First-principles data

## Ga₂InO₆Sc (P3̄m1), 1 + 1 superlattice
LDA results
formation energy: -2.6 eV per atom

## SnTi₂ (P6₃/mmc)
GGA-PBEsol results
formation energy: -0.4 eV per atom

## CrN₂Ti (P4/mmm)
GGA-PBE results
formation energy: -1.1 eV per atom

## CoNiSSe (P6̄m2), 2 + 2 superlattice
GGA-PBE results
formation energy: -0.2 eV per atom

## GeNiRuSi (Pm)
GGA-PBE results
formation energy: -0.4 eV per atom

## Sr2MnWO6 (Fm-3m)
GGA-PBEsol results
formation energy: -2.5 eV per atom

## AgNi₂Sn (Pmm2)
LDA results
remark: doubtful: it includes the strain energy of another functional's geometry
formation energy: 0.0 eV per atom

## InBAl2Sb2AsP (Pm), 2 + 2 superlattice
MACE-MPA-0 (machine-learned potential) results
formation energy: 0.0 eV per atom

## HfTiGe2 (Amm2)
LDA results
formation energy: -0.5 eV per atom

## InTe, 2D form
PET-OMAD-S+D3(BJ) (machine-learned potential) results
formation energy: -0.1 eV per atom

## Mg2SeSO2 (R3m), 1 + 1 superlattice
MACE-MPA-0 (machine-learned potential) results
formation energy: -1.3 eV per atom

## Ni7Sn2Si2 (P3m1), 2 + 2 superlattice
optB88-vdW results
remark: doubtful: it includes the strain energy of another functional's geometry
formation energy: -0.2 eV per atom

## CCrHfN (P3m1)
r²SCAN results
remark: not the ground state; doubtful: it includes the strain energy of another functional's geometry
formation energy: -0.6 eV per atom

## LiMgBi (P4/nmm)
PET-OMat-S (machine-learned potential) results
formation energy: -0.4 eV per atom

## KOSeTl (Pmm2)
SevenNet-0 (machine-learned potential) results
formation energy: -0.8 eV per atom

## Cd2PCl, sheet
PBE+D3(BJ) results
formation energy: -0.3 eV per atom

## CoRhRuTa (Pmmm)
GGA-PBEsol results
formation energy: -0.3 eV per atom

## AsGa₂P (Cm)
revPBE+D3(BJ) results
formation energy: -0.3 eV per atom

## Cl₆CsRbSn (R3̄m), 2 + 2 superlattice
GGA-PBE results
formation energy: -1.7 eV per atom

## AlBGa₂P₄ (Pm)
PET-OMAD-S (machine-learned potential) results
formation energy: -0.3 eV per atom

## CrMoN₄W₂ (P3̄m1), 1 + 1 superlattice
GGA-PBE results
remark: doubtful: it includes the strain energy of another functional's geometry
formation energy: -0.4 eV per atom

## CoFeNi (Pmc2₁), 2 + 2 superlattice
PET-OMat-S (machine-learned potential) results
formation energy: 0.0 eV per atom

## Hf₂NbNiSi₄ (Pm)
PET-OMat-S (machine-learned potential) results
formation energy: -0.5 eV per atom

## BaSrPt2P2 (P-3m1)
GGA-PBE results
remark: doubtful: it includes the strain energy of another functional's geometry
formation energy: -1.0 eV per atom

## Ge₂PdPt₃Si₂ (Pm), 1 + 1 superlattice
GGA-PBEsol results
formation energy: -0.6 eV per atom

## VNbAsP (Imm2)
PW91 results
remark: doubtful: it includes the strain energy of another functional's geometry
formation energy: -0.7 eV per atom

## CNNbTa (P3m1), 4 + 4 superlattice
GGA-PBEsol results
formation energy: -0.9 eV per atom

## CMoNTi₂W (Pmm2), 2 + 2 superlattice
PET-OMAD-S (machine-learned potential) results
formation energy: -0.7 eV per atom

## MoN₂Zr (P6̄m2)
LDA results
formation energy: -1.3 eV per atom

## IrPd (Pmmn), 2 + 2 superlattice
PET-OMAD-S (machine-learned potential) results
formation energy: 0.1 eV per atom

## Cu2Sb-type AlGeMn (P4/nmm)
SevenNet-0 (machine-learned potential) results
formation energy: -0.2 eV per atom

## Al₂AsP (Pmmn), 2 + 2 superlattice
GGA-PBE results
formation energy: -0.3 eV per atom